compound & case & theory & remark & hole optical effective mass [m_e] & ħω_p [eV] \\
\hline
GaAlAs2 (P-4m2) with Be on 3.12% of the Al sites (3.4×10²⁰ cm⁻³) & ordered alloy, periodic array of neutral dopants, at the undoped r2SCAN lattice, no spin-orbit coupling & TASK on r²SCAN geometries & the same calculation in HSE06 missed its lab check & 0.469 & 1.00 \\
GaAs (F-43m) with Hg on 6.25% of the Ga sites (1.4×10²¹ cm⁻³) & periodic array of neutral dopants, at the undoped r2SCAN lattice, no spin-orbit coupling & LAK on r²SCAN geometries & the same calculation in HSE06 missed its lab check; the mass is rough, as the band is strongly mixed & 0.470 & 2.01 \\
AlP (F-43m) with Zn replacing 1.56% of the Al atoms (3.8×10²⁰ cm⁻³) & neutral dopants in a periodic supercell, undoped r2SCAN lattice parameters, without SOC & LAK on r²SCAN geometries & the same calculation in HSE06 missed its lab check & 0.769 & 0.826 \\
P-4m2 Si$_{3}$Ge with 7.5×10²⁰ Zn atoms/cm³ occupying 6.25% of the Ge positions & ordered-alloy model without spin-orbit coupling, periodic arrangement of neutral dopant atoms, undoped bulk r2SCAN cell dimensions & LAK on r²SCAN geometries & the same calculation in HSE06 missed its lab check; the band is ill-defined at some k-points; the mass is rough, as the band is strongly mixed & 0.426 & 2.21 \\
InAlP2 (P-4m2) with Zn on 12.5% of the Al sites (1.4×10²¹ cm⁻³) & ordered alloy, periodic array of neutral dopants, at the undoped r2SCAN lattice, no spin-orbit coupling & r2SCAN & the same calculation in HSE06 missed its lab check & 0.674 & 1.67 \\
SiGe (F-43m) with Zn on 3.12% of the Si sites (7.3×10²⁰ cm⁻³) & ordered alloy, periodic array of neutral dopants, at the undoped r2SCAN lattice, no spin-orbit coupling & LAK on r²SCAN geometries & the same calculation in HSE06 missed its lab check; the band is ill-defined at some k-points; the mass is rough, as the band is strongly mixed & 0.388 & 2.28 \\
AlAs (F-43m) with C on 3.12% of the As sites (6.8×10²⁰ cm⁻³) & periodic array of neutral dopants, at the undoped r2SCAN lattice, no spin-orbit coupling & HSE06 on r²SCAN geometries & this method missed its lab check & 0.535 & 1.33 \\